According to r²SCAN+rVV10, the reaction O-H* + Co(iPr-amd)2 → O-Co(iPr-amd)* + HiPr-amd (first ligand exchange; iPr-amd = N,N'-diisopropylacetamidinato) on α-cristobalite SiO2(101) with 4.9 single silanols per nm² (1.63 nm² cell) (remark: not checked against measurements; its electronic state is in doubt) has an adsorption energy before reaction (negative if bound) of -1.28 eV.
According to ωB97M-V//r²SCAN+rVV10, the etch step (*Ge)3GeF + H2O(g) → (*Ge)3Ge(OH) + HF(g) (H2O replacing F) on Ge(111) with one F on each top Ge atom (1.25 nm² cell) (remark: not checked against measurements) has an adsorption energy before reaction (negative if bound) of -0.58 eV, a reaction energy (from the separated reactants to the separated products) of 0.12 eV, a reaction energy (from the separated reactants to the adsorbed products, before desorption) of -0.33 eV and a desorption energy of the gaseous product of 0.45 eV.